[r2SCAN+rVV10] isolated slab with 6 metal-atom layers built from bulk ferroelectric Pca21 ZrO2 in the (010) orientation, polar axis c, 2×1 cell, bare, doped with 2 Gd for Zr and 1 O vacancy per 54 Å² cell, dopants in the outermost cation layer (remark: not checked against measurements): E_sol vs. Gd2O3 (bixbyite, consumed) and ZrO2 (monoclinic, released) = -0.118 eV per Gd, E_vac offset change vs. undoped film (dopant-side face − far face) = -1.63 eV
[r2SCAN on r2SCAN+rVV10 geometries] 6-cation-layer CeO2(111) slab (fluorite, Fm-3m) in vacuum, 1×2 cell, bare, doped with 2 Gd for Ce and 1 O vacancy per 102 Å² cell, dopants in the second cation layer (remark: not checked against measurements): solution energy (taking up bixbyite Gd2O3 and giving off fluorite CeO2) = 0.134 eV per Gd, E_vac offset change vs. undoped film (dopant-side face − far face) = -0.43 eV